Simulation summary

Al1 Ba2 Mn1 S5 (space group Cmc2₁); r2SCAN+rVV10; mean local plus induced spin moment per Mn atom: 4 Bohr magnetons